Simulation summary

| Formula | Case | Functional | Remark | O 1s initial-state shift vs. the substrate line [eV] |
|---|---|---|---|---|
| α-cristobalite SiO2(101) slab with single (Q3) silanols at a coverage of 4.9 nm⁻² | O atom (in C6H17HfN2O2; bonded to H, O and Hf; donating an H bond to O) of the adsorbed product of the step O-Hf(NEtMe)3* + H2O2 → O-Hf(NEtMe)2(OOH)* + HNEtMe (earlier: Hf(NEtMe)4 binds at O-H and loses NEtMe as HNEtMe), surface coverage 0.61 nm⁻² | r2SCAN ΔSCF on r2SCAN+rVV10 geometries | its lab check passed, but had no case like this; the product may have lower forms | 1.54 |